Simulation summary

Crystal  Symmetry  Case  Functional  Result
Al$_{2}$GaInN$_{3}$As  Pm, No. 6  -  LDA  theoretical band gap 0.00 eV
SnSe$_{2}$O$_{6}$  P2$_{1}$/c, No. 14  +2.4% equibiaxial strain in (100)  PBEsol  lowest optical phonon at the zone centre (negative if imaginary) 15.34 cm⁻¹
TiCd$_{2}$O$_{4}$  C2/m, No. 12  -  r²SCAN  density 6.641 g/cm³; mean distance to the nearest neighbour 2.020 Å; lattice constant a 10.68 Å; lattice constant b 3.105 Å; lattice constant c 5.739 Å; β of the conventional cell 117.8 °
Zn$_{2}$LaMg$_{2}$  Fmmm, No. 69  -  HSE06  volume 23.5 Å³ per atom